Q: What does r2SCAN+rVV10 give for PbAu2O5 (lead gold oxide) [P1, triclinic]?
A: The average volume per atom is 14.5 Å³ per atom.

Q: What does r2SCAN+rVV10 give for CoIr2S5 [C2/c] (remark: the magnetic order is undecided)?
A: The largest local moment is 1.35 Bohr magnetons, the magnetic polarization J is 0.09 T, the unsigned degree of spin polarisation at E_F is 91 % and the ferromagnetic stabilization energy relative to the lowest competing magnetic order is 3 meV per magnetic atom.

Task: estimate the r2SCAN+rVV10 result for PtIn2GeS5 [P3_2, trigonal].
Answer: average volume per atom 21.0 Å³ per atom

As measured, NiS2 (Pa-3) has a density of 4.45 g/cm³ (pycnometry).
Task: estimate the r2SCAN meta-GGA result for pyrite-type NiS2 [Pa-3].
Answer: density 4.42 g cm⁻³, E_compound − E_competing phases -52 meV per atom and cohesive energy (E_coh) 3.95 eV/atom

Q: What does PET-OMat, harmonic, on a structure that the potential relaxed and DFT didn't give for CaIr2O5 (calcium iridium oxide) [P4_2/mnm, tetragonal]?
A: The MLIP-predicted lowest ω_opt(Γ) (< 0 if imaginary) is 62 1/cm, the ω_max(Γ) (MLIP, no LO-TO splitting) is 687 1/cm, the minimum phonon frequency over cell-doubling q-points with a machine-learned interatomic potential (negative values denote imaginary frequencies) is 35 1/cm, the frequency of the most unstable phonon mode with a machine-learned interatomic potential (negative, or 0 if all modes are stable) is 0 1/cm, the phonon ω_max (MLIP) is 687 1/cm and the first moment of the normalised phonon DOS from a machine-learned potential is 362 1/cm.

Q: What does r2SCAN meta-GGA give for a (210) slab of Be2O(NO3)2 [Pa-3, cubic] (remark: perhaps lowered by a distortion)?
A: The γ_surf is 0.18 J m-2.

Task: estimate the r2SCAN meta-GGA result for MnFe6Si [Cmmm].
Answer: net spin moment 1.24 μB per atom

Task: estimate the r2SCAN+U result for NaLi3Fe4Mo4O20 [Cm, monoclinic].
Answer: formation energy per atom -1.91 eV/atom

Q: What does r2SCAN+U give for SrMnGa2O6 [C2/m]?
A: The largest local moment is 2.68 Bohr magnetons, the magnetic polarization J is 0.00 T and the ferromagnetic stabilization energy relative to the lowest competing magnetic order is -5.7 meV per magnetic atom.

Q: What does r2SCAN meta-GGA give for CaRhGa2 [Cmcm]?
A: The net spin moment is 0.00 μB per atom.

Q: What does HSE06 hybrid DFT give for Ca3CrO4 (calcium chromium oxide) [Pmmm, orthorhombic]?
A: The calculated energy band gap is 2.54 eV.

Task: estimate the r2SCAN+DMFT at 600 K with a fixed double counting, paramagnetic result for Ta4MnC5 [R-3m] (double counting: fixed, bands: r2scan, kelvin: 600).
Answer: charge gap of the paramagnetic DMFT solution 0.0 eV, local magnetic moment at long times in dynamical mean-field theory 1.38 Bohr magnetons and DMFT instantaneous local magnetic moment 2.21 Bohr magnetons

Q: What does r2SCAN meta-GGA give for Hf2Sn4Nb2O13 (hafnium tin niobium oxide) [P2_1, monoclinic]?
A: The average volume per atom is 15.0 Å³ per atom.

Q: What does r2SCAN meta-GGA give for the (116) surface of Mn4Rh2IrGa [I-4m2]?
A: The electron work function is 4.52 eV.

Q: What does r2SCAN+rVV10 give for a (0001) slab of rhombohedral Sb2Te3?
A: The γ_surf is 0.17 J m-2.

Q: What does r2SCAN meta-GGA give for AlPS4 [I-4, tetragonal]?
A: The net spin moment is 0.00 μB per atom.